Calculations on Na5Ca3Sb2O10 (P1) with r2SCAN+U yield a total (electronic + ionic) dielectric constant of 13.2.
Calculations on AgAlGeO4 (R3c) with DFT (r2SCAN) yield a total (electronic + ionic) dielectric constant of 4.3.
Calculations on chalcopyrite BeSiAs2 with r2SCANh yield a total (electronic + ionic) dielectric constant of 10.1.
With DFT (r2SCAN), we obtain for Y3In5O12 (Ia-3d) a total (electronic + ionic) dielectric constant of 17.0.